Computed values

According to r2SCAN+rVV10, the reaction GeH4(g) → GeH3* + H* (dissociative adsorption; GeH3 goes to the C atom and H to the Si atom) at an atom of a step's edge and the lower terrace's nearest (bare C and bare Si) on otherwise H-passivated 4H-SiC(0001) surface with bilayer-high steps (2.62 nm² cell) has a formed Ge-C bond length in the final state (FS) of 2.01 Å and a formed H-Si bond length in the final state (FS) of 1.48 Å.